DFT results

## indium(II) sulfide (InS) (space group I4/mcm)
DFT-PBEsol results
ρ_calc: 5.100 g/cm³
nearest-neighbor distance averaged over all atoms: 2.682 Å
unit cell dimension a: 7.655 Å
unit-cell edge length c: 6.528 Å
⟨d⟩ from the S site to its 2 NNs: 2.489 Å
expt.: InS (orthorhombic, Pnnm): density 5.2 g/cm³ (298 K)

## P2 Pt3 Se2 (space group I2_13)
MACE-MPA-0 (machine-learned potential) results
enthalpy of formation: -0.3 eV/atom